We ran MACE-MPA-0 (machine-learned potential) on Si₅GeN₈ (Pm) and found that its energy of mixing from Si3N4 and Ge3N4 in the P63/m structure is 8.581 meV/atom.
When Si3Ge3N8 (Pm) is calculated with HSE06 (remark: doubtful: it includes the strain energy of another functional's geometry), the energy of mixing from Si3N4 and Ge3N4 in the P63/m structure is 17.30 meV/atom.
When Si₂GeN₄ (P2₁/m) is calculated with PBE+D3(BJ) (remark: doubtful: it includes the strain energy of another functional's geometry), the energy of mixing from Si3N4 and Ge3N4 in the P63/m structure is 9.064 meV/atom.